HSE06 predicts that a substitutional Ta impurity at the Mg site in cubic Mg3CdTe4 (P-43m) (ordered alloy) has a dNN(Ta–Te) at q = +3 of 2.63 angstrom, an off-center distance of the Ta dopant, charge state +3 of 0.02 angstrom, a dNN(Ta–Te) at q = +2 of 2.68 angstrom, an off-center distance of the Ta dopant, charge state +2 of 0.01 angstrom, a dNN(Ta–Te) at q = +1 of 2.74 angstrom and an off-center distance of the Ta dopant, charge state +1 of 0.01 angstrom.